Calculated properties

When TaLi3SSe3 (R3m) is calculated with HLE16 (remark: doubtful), the hole mass (harmonic mean over directions) is 2.630 m_e.
We ran r2SCAN+rVV10 on Tl4I3Cl (Cm) (remark: doubtful) and found that its hole mass (harmonic mean over directions) is 1.001 m_e.